{"formula": "SrPtNiGa2", "sg": "No. 129", "case": "neutral point defect Sr_i, simulation box of 30 atoms", "xc": "HSE", "mean density of states in a window of roughly ±0.4 eV centred on E_F [states/eV per atom]": 0.405}
{"formula": "ZrSSe", "sg": "P3m1", "case": "As substituting for Se (site 5 of 5), 1 in 15", "xc": "HSE06+D3(BJ)", "calculated HOMO-LUMO gap [eV]": 0.000}
{"formula": "LaMnRuP2", "sg": "No. 119", "case": "neutral point defect P_i, 25-atom supercell, elemental reference states", "xc": "GGA-PBEsol", "energy of formation [eV]": 2.55}
{"formula": "In2Al3As3Sb2", "sg": "No. 44", "case": "point defect P_Sb (next to 4 Al), 1 out of 10", "xc": "BEEF-vdW", "remark": "doubtful: it includes the strain energy of another functional's geometry", "substitutional energy [eV]": -0.81}
{"formula": "barium aluminum sulfide (100)", "sg": "No. 125", "case": "film thickness 11.5 Å", "xc": "rev-vdW-DF2", "remark": "doubtful: it includes the strain energy of another functional's geometry", "E_surf [J/m2]": 0.38}
{"formula": "Cs2S", "sg": "Pnma", "case": "(010) surface, 13.2 Å film", "xc": "HSE", "calculated lowest direct bandgap [eV]": 2.250}
{"formula": "CuAgZnSiS2Te2", "sg": "No. 5", "xc": "SevenNet-0 (machine-learned potential)", "compression modulus [GPa]": 49}
{"formula": "A15 Nb3Pt", "sg": "No. 223", "case": "point defect Y_Nb, 1 out of 24", "xc": "r2SCAN+D3(BJ)-ATM", "mean density of states in a window of roughly ±0.4 eV centred on E_F [states/eV per atom]": 0.957}